Computed values

hafnium tantalum niobium carbide HfTaNbC$_{3}$ (space group Imm2), (010) face, t$_{film}$ = 9.0 Å by r²SCAN -> surface energy γ 1.62 J/m2
TiSnSe$_{2}$Te$_{2}$ (space group Pm) by r²SCAN+D3(BJ) -> lattice parameter a 6.405 Å, unit cell dimension b 3.752 Å, c 6.878 Å, volumetric mass density 5.825 g/cm^3, mean nearest-neighbour distance 2.662 Å, lattice angle β of the conventional cell 91.10 deg
Ta$_{6}$CN$_{2}$ (space group P312), neutral N-site vacancy (V$_{N}$) (site 1 of 2), 27-atom host supercell by revTPSS -> N(E) within ~0.4 eV of E$_{F}$ 0.446 states/eV per atom
tungsten phosphide WP (space group P$\bar{6}$m2), neutral W-site vacancy (V$_{W}$), 36-atom host supercell by PBE -> N(E) within ~0.4 eV of E$_{F}$ 0.403 states/eV per atom
PbSnSeTe (space group R3m), (11$\bar{2}$0) face, t$_{film}$ = 8.8 Å by HSEsol -> calculated E$_{g}$^dir 1.209 eV
GeS$_{2}$ (space group P4$_{2}$/nmc) by r²SCAN+D3(BJ) -> electron effective mass 0.23 mₑ
Cd-Al compound CdAl$_{5}$ (space group P2/m) by PET-OMAD-S (machine-learned potential) -> E$_{f}$ 0.07 eV/atom
silver tin antimonide Ag$_{12}$Sn$_{3}$Sb (space group Pmm2), neutral Ag-site vacancy (V$_{Ag}$) (site 5 of 8), 32-atom host supercell, chemical potentials taken from the elemental phases by SevenNet-0 (machine-learned potential) -> energy of formation 0.09 eV